{"compound": "ordered In0.75Al0.25As0.5Sb0.5", "space_group": "P3m1", "method": "vdW-DF-cx", "remark": "doubtful: it includes the strain energy of another functional's geometry", "formation energy from the elements [eV per atom]": -0.10}
{"compound": "Cs2PdSe2", "space_group": "Immm", "method": "MS1", "m_e* [m₀]": 1.00}
{"compound": "Mo2SnP (molybdenum tin phosphide)", "space_group": "Pmn2_1", "method": "DFT-HSE06", "calculated band gap [eV]": 0.00}
{"compound": "CaAl2Te4", "space_group": "P4/nbm", "method": "DFT-HSE06", "calculated minimum vertical band gap [eV]": 2.066}
{"compound": "Li2SOH2", "space_group": "Pmn21", "method": "N12", "average volume per atom [Å^3/atom]": 10.8}
{"compound": "Ba2TlSbO6", "space_group": "I4/m", "method": "DFT-r2SCAN", "remark": "doubtful: the cell is unstable against strain in DFT", "C44 [GPa]": 5.13, "Voigt-Reuss-Hill Poisson ratio ν_VRH": 0.417}
{"compound": "Cu2ZnSnSeTe3", "space_group": "Cm", "method": "DFT-HSE06", "remark": "doubtful", "calculated band gap [eV]": 0.57}
{"compound": "TaRu3Ge2 (tantalum ruthenium germanide)", "space_group": "P4/mmm", "system": "uniaxial ε_[001] = +1.6%, ε_⊥ = 0", "method": "DFT-PBEsol", "remark": "without LO-TO splitting", "top zone-centre optical mode [cm^-1]": 248}
{"compound": "PbSi5C6", "space_group": "P31m", "method": "PET-MAD-S 1.6 (machine-learned potential)", "bulk modulus [GPa]": 200}
{"compound": "Mg3HfTi2Ir3Al3", "space_group": "Imm2", "method": "DFT-PBEsol", "remark": "doubtful", "hole effective mass (harmonic mean over directions) [m₀]": 0.756}
{"compound": "ordered Hf0.5Zr0.5Li", "space_group": "P4mm", "system": "at the lattice parameters of HfZrAg2", "method": "DFT-r2SCAN", "lowest zone-centre optic mode frequency (negative when imaginary) [cm^-1]": 131.1}
{"compound": "ordered K0.5Na0.5O3At", "space_group": "R3", "method": "TASK", "hole effective mass (harmonic mean over directions) [m₀]": 0.358}